polar Pca2₁ Hf₀.₅Zr₀.₅O₂ with cation-site fractions of 6.25% Sr and 12.5% Ta, fully relaxed, single Hf₁₃Zr₁₃Ta₄Sr₂O₆₄ SQS | r²SCAN+rVV10 | Ta effective coordination number 6.4 | average bond distance of Ta to its bonded neighbors 2.040 Å | Hf effective coordination number 6.6 | average bond distance of Hf to its bonded neighbors 2.129 Å | Zr effective coordination number 6.6 | average bond distance of Zr to its bonded neighbors 2.142 Å